Calculated properties

| Formula | Space group | Method | Remark | Mixing enthalpy with respect to Amm2 Cd₄S₂SeTe and Amm2 Hg₄S₂SeTe [meV atom⁻¹] |
|---|---|---|---|---|
| Cd3HgS2SeTe | Amm2 | rVV10 | doubtful: it includes the strain energy of another functional's geometry | 7.044 |